| Formula | Symmetry | Case | Theory | Remark | Result |
|---|---|---|---|---|---|
| CuGaBS₄ | I4̄, #82 | - | DFT-PBE | - | crystallographic density Dx 3.628 g/cc; mean NN distance 2.048 angstrom; length of lattice vector a 4.824 angstrom; lattice constant c 10.71 angstrom; S-site bond length averaged over the 3 nearest neighbours 2.183 angstrom |
| CuS | P4₂/mmc, #131 | P = 10 GPa | PET-MAD-S 1.6 (machine-learned potential) | - | minimum optical phonon frequency ω_min at the Γ point (imaginary modes negative) 124.6 cm⁻¹ |
| Cd₂Hg₅Se₇ | R3m, #160 | - | PET-MAD-S 1.6 (machine-learned potential) | - | minimum optical phonon frequency ω_min at the Γ point (imaginary modes negative) 14.12 cm⁻¹ |
| L10 CuNi | P4/mmm, #123 | - | MEAM (force field) | - | cell volume per atom 11.4 Å3/atom |
| Fe₂InO₄ | R3̄m, #166 | FM ordering | rSCAN | - | cell volume per atom 11.8 Å3/atom |
| Pb₂ZrNbO₆ | P4/mmm, #123 | - | SevenNet-0 (machine-learned potential) | - | minimum optical phonon frequency ω_min at the Γ point (imaginary modes negative) -112.8 cm⁻¹ |
| Hf3ZrO8 | P-42m | -2% uniaxial strain along [001] | DFT-PBEsol | doubtful: two programs disagree under PBEsol | electron effective mass 0.79 m0 |
| InAlPAs | R3m | - | SevenNet-l3i5 (machine-learned potential) | - | minimum optical phonon frequency ω_min at the Γ point (imaginary modes negative) 77.69 cm⁻¹ |